DFT results

According to GGA-PBEsol, BaCaTi$_{2}$O$_{6}$ (Amm2) (with the lattice vectors of BaSrTi$_{2}$O$_{6}$) has a lowest zone-center optical phonon frequency (negative if imaginary) of 44.51 cm-1, an ε$_{∞}$ (isotropic average) of 5.989 and an orientationally averaged refractive index in the long-wavelength limit of 2.447.